Computed values

## Mo4S7Te in No. 8, neutral Mo monovacancy (site 4 of 4), 24-atom host supercell, chemical potentials taken from the elemental phases
rVV10 results
E_form: 4.21 eV